DFT results

According to r2SCAN, Ag2MnInS4 in I-4 has a one-dimensional rms displacement of Ag atoms at 298 K of 0.171 Å, a one-dimensional rms displacement of Mn atoms at 298 K of 0.130 Å, a one-dimensional rms displacement of In atoms at 298 K of 0.135 Å and a one-dimensional rms displacement of S atoms at 298 K of 0.136 Å.

At the r2SCAN level, monoclinic Ga2S3 in Cc shows a one-dimensional rms displacement of Ga atoms at 298 K of 0.098 Å and a one-dimensional rms displacement of S atoms at 298 K of 0.103 Å.